{"compound": "monoclinic Cs2Ga2Bi2O", "space_group": "C2/m", "method": "hybrid DFT (HSE06)", "mean separation ⟨d⟩ between bismuth and its 3 closest neighbors [Å]": 2.838}
{"compound": "Ca4Cu4As2BiSb", "space_group": "Imm2", "method": "DFT (r2SCAN)", "mean separation ⟨d⟩ between bismuth and its 3 closest neighbors [Å]": 2.542}